| Compound | System | Functional | Remark | Theoretical mean energy of the Se p level in the gap (above the valence band edge) [eV] | Theoretical bottom of the Se p level in the gap (above the valence band edge) [eV] | Theoretical top of the Se p level in the gap (above the valence band edge) [eV] | Filling of the Se p level in the gap [%] | Share on Se of the Se p level in the gap [%] |
|---|---|---|---|---|---|---|---|---|
| SnO2 (P42/mnm) with Se on 3.12% of the O sites (1.7×10²¹ cm⁻³) | periodic array of neutral dopants, at the undoped r2SCAN lattice, site symmetry m, no spin-orbit coupling | r2SCAN | not checked against measurements; another form is close in energy, and other methods may prefer it | 0.74 | 0.70 | 0.78 | 100 | 44 |